α-cristobalite SiO2(101) with 4.9 single silanols per nm², reaction O-H* + Ge2H6 → O-GeH3* + GeH4 (first ligand exchange; GeH3 = germyl), 1.63 nm² cell by transition-state theory on rev-vdW-DF2//r2SCAN+rVV10 (remark: r2SCAN+rVV10 missed its lab check on barriers) → log10 of the first-order rate constant in s⁻¹ for barrier crossing from the adsorbed state at 300 °C -4.3, log10 of the first-order rate constant in s⁻¹ for barrier crossing from the adsorbed state at 400 °C -2.0